Computed values

MS1 gives a (110)-oriented surface of Au4Ag7Sb in C2/m (11.2 Å film) (remark: doubtful: it includes the strain energy of another functional's geometry) a surface energy of 0.93 J/m².
r²SCAN gives antiperovskite Ba3SnO in Pm-3m a longitudinal speed of sound in a polycrystal of 3.726 km/s, a transverse speed of sound in a polycrystal of 2.220 km/s and an elastic Debye temperature of 228.9 K.
r²SCAN gives the (001) surface of Na3ScF6 in P21/c (16.2 Å film) a surface energy of 0.50 J/m².
GGA-PBEsol predicts that BaTeSe2 in C2/c has a lattice constant a of 6.976 Å, a lattice constant b of 9.437 Å and a lattice constant c of 7.367 Å.
r²SCAN predicts that Sc2VAsO8 in I-4m2 has a volume of 11.7 Å³ per atom.
optB88-vdW predicts that HfSbSe4 in C2/m has a lowest optical phonon at the zone centre (negative if imaginary) of 29.75 cm⁻¹.
HSE06+D3 predicts that a free-standing 2D crystal of Ga2TeS in P-3m1 (2 layers) has an electron affinity of 4.16 eV.
HSE predicts that a (001)-oriented surface of YGeBi in Cmcm (10.4 Å film) has a work function of 4.11 eV.
HSE gives the (100) surface of Li4CuNBr2 in Immm (9.1 Å film) an electron affinity of 2.90 eV.
vdW-DF3-opt2 gives Pb_In in Au6In in P4/mmm (1 in 4) a density of states within about 0.4 eV of the Fermi level of 0.309 states/eV per atom.
GGA-PBEsol gives a (110)-oriented surface of Pt3CuAl2 in P4/mmm (6.0 Å film) a calculated band gap of 0.00 eV.
HSE predicts that the (11-20) surface of V2Ru3Ge2 in R3m (4.1 Å film) has a work function of 4.47 eV.